formula, symmetry, method, result
ordered Ge0.875Sn0.125, P3m1, PBEsol, formation energy per atom 0.04 eV/atom
ordered TaGa0.5Al0.5, Cmmm, MACE-MPA-0 (machine-learned potential), mean atomic volume 16.6 Å^3/atom